First-principles data

1. Au4 Ir1 Sc5 in P4/mmm: DFT (r2SCAN) hyperbolic bandwidth 0.00 eV, interband ε2 averaged over 800–2500 nm 17
2. Ge2 Y1 Zn1 in I4/mmm: DFT (r2SCAN) hyperbolic bandwidth 0.00 eV, interband ε2 averaged over 800–2500 nm 40
3. Au1 In3 Zr12 in P4/mmm: DFT (r2SCAN) hyperbolic bandwidth 0.00 eV, interband ε2 averaged over 800–2500 nm 52
4. Y4Mg3Co in P4/mmm: DFT (r2SCAN) hyperbolic bandwidth 0.00 eV, interband ε2 averaged over 800–2500 nm 30
5. Au6 Ba2 Sr1 in P6/mmm: DFT (r2SCAN) hyperbolic bandwidth 0.00 eV, interband ε2 averaged over 800–2500 nm 13
6. Ag5 Zn7 in C2/m: DFT (r2SCAN) hyperbolic bandwidth 0.00 eV, interband ε2 averaged over 800–2500 nm 40
7. WC-type CrC in P6̄m2: DFT (r2SCAN) hyperbolic bandwidth 0.00 eV, interband ε2 averaged over 800–2500 nm 22
8. Mo1 Ru1 Y1 in Imma: DFT (r2SCAN) hyperbolic bandwidth 0.00 eV, interband ε2 averaged over 800–2500 nm 49
9. Ti2VPt in P42/mmc: DFT (r2SCAN) hyperbolic bandwidth 0.00 eV, interband ε2 averaged over 800–2500 nm 54
10. Fe3 Sc1 Si2 in P6/mmm: DFT (r2SCAN) hyperbolic bandwidth 0.00 eV, interband ε2 averaged over 800–2500 nm 45
11. Cu1 Nb1 Sc2 in P4/mmm: DFT (r2SCAN) hyperbolic bandwidth 0.00 eV, interband ε2 averaged over 800–2500 nm 44
12. Cu5 Pd1 S4 in Pmmn: DFT (r2SCAN) hyperbolic bandwidth 0.00 eV, interband ε2 averaged over 800–2500 nm 20
13. La3RhGa in C2/m: DFT (r2SCAN) hyperbolic bandwidth 0.00 eV, interband ε2 averaged over 800–2500 nm 40
14. Bi4 Pt1 Rh3 in P2/m: DFT (r2SCAN) hyperbolic bandwidth 0.00 eV, interband ε2 averaged over 800–2500 nm 39
15. Co6 W7 in R3̄m: DFT (r2SCAN) hyperbolic bandwidth 0.00 eV, interband ε2 averaged over 800–2500 nm 72
16. Au1 Ga2 Mg5 in Pbam: DFT (r2SCAN) hyperbolic bandwidth 0.00 eV, interband ε2 averaged over 800–2500 nm 66